First-principles data

Formula, Symmetry, Functional, Remark, Magnetic moment [μB/atom]
CuRbS₃Zr, "Cmcm, no. 63", r2SCANh, -, 0.00
Li₂MgSi, "P4̄3m, no. 215", DFT (r2SCAN), -, 0.00
F₆MoPb, "P1̄, no. 2", DFT (r2SCAN), the magnetic order is undecided, 0.25
ZnGaPS, R3m, DFT (r2SCAN), -, 0.00